Computed values

We ran r2SCAN on r2SCAN+rVV10 geometries on a Mo atom (bonded to 6 F, and to O of the surface) of intact adsorbed MoF6 on bare β-Ga2O3(010) (coverage 0.73 per nm²) (remark: the surface is metastable, as it has a lower form; partly dissociated, with a bond stretched by over 18%; at best metastable, as a reacted form is lower; a bond of the surface opens; less sure, as electrons probably drifted into a level that the hole pulls down) and found that its Bader charge of Mo (with the core hole, counting its charge) is 2.72 e and its adsorbate's gain of Bader electrons with the core hole (which overstates the charge transfer) is 0.75.
We ran r2SCAN+rVV10 on Li/Hf co-doped zinc-blende GaN (2.08% Li and 4.17% Hf, as fractions of cation sites) (fully relaxed Ga45Hf2LiN48 supercell, one special quasi-random structure) (remark: not checked against measurements) and found that its energy relative to the wurtzite phase is 24.6 meV per formula unit.
We ran r2SCAN+rVV10 + harmonic transition-state theory on rescaled rev-vdW-DF2 geometries and vibrations on outward diffusion of B at the W(100) surface (1.2 B atoms/nm², from its most stable site 2.15 to 4.3 Å deep to that up to 2.15 Å deep) (remark: not checked against measurements; a lower route may have been missed) and found that its log10 of the rate constant in s⁻¹ (200 °C) is -7.6, its log10 of the rate constant in s⁻¹ (300 °C) is -4.0 and its log10 of the rate constant in s⁻¹ (400 °C) is -1.4.
We ran r²SCAN on a freestanding (001) thin film (t = 2.95 nm) of AsNb (space group #109) (asymmetric slab of 20 atomic layers, ordered F adlayer (8.3 atoms/nm²) on the Nb-terminated top surface, 300 K, transport along the higher-conductivity in-plane <100> direction) (remark: not checked against measurements) and found that its ballistic conductance per width is 8.68 G₀/nm, its ballistic conductance per cross-sectional area is 0.228 ×10¹⁵ S/m², its ratio to the bulk's ballistic conductance per area is 4.52 and its ratio to the bulk's conductivity (at the same constant relaxation time) is 3.76.
When a Ga atom (bonded to 5 O at 1.82 to 2.10 Å) in amorphous indium-gallium oxide (1:1 In:Ga) (quenched, defect-free, sample ID 6) is calculated with r²SCAN (remark: such values missed their lab check; a learned potential made the glass), the quadrupole coupling C_Q of ⁷¹Ga is -16.5 MHz and the field-gradient asymmetry η is 0.15.
When perovskite BaTiO3 with 4 K for Ba and 4 Nb for Ti in 8 formula units (one quasi-random cell, stress-free, space group Cc, pseudocubic axes a ≤ b ≤ c) is calculated with r2SCAN+rVV10 (remark: this method missed its lab check; the cell is polar, so this may be a frozen ferroelectric's response), the soft-mode frequency along a is 97 cm-1, the soft-mode frequency along b is 58 cm-1, the soft-mode frequency along c is 58 cm-1, the soft-mode share of the ionic permittivity along a is 0.19, the soft-mode share of the ionic permittivity along b is 0.45 and the soft-mode share of the ionic permittivity along c is 0.45.
We ran r²SCAN on an oxygen vacancy paired with barium replacing hafnium in m-HfO2 (O site (3 × Hf, 2.04–2.14 Å), q = -2) (remark: the vacancy's electrons may be shared out unevenly) and found that its Bader charge of O (one atom 2.5 Å from the defect's centre) is -1.29 e, its Bader charge of Hf (one atom 2.6 Å from the defect's centre) is 2.20 e, its Bader charge of O (mean over 2 atoms 2.7 Å from the defect's centre) is -1.31 e, its Bader charge of Hf (one atom 2.7 Å from the defect's centre) is 2.02 e, its Bader charge of O (mean over 2 atoms 2.8 Å from the defect's centre) is -1.33 e and its Bader charge of O (one atom 2.9 Å from the defect's centre) is -1.33 e.
When H_i defect in amorphous In-W-Zn oxide, cation ratio In:W:Zn = 3:1:2 (defect of charge -1, H–Zn/In/In bond distances 1.73/1.76/2.40 Å, distance from H to the closest O atom 2.34 Å) is calculated with r²SCAN (remark: a learned potential made the glass; this method's wavenumbers just missed their lab check), the highest harmonic wavenumber of H is 1750 cm-1 and the Bader charge of H is -0.42 e.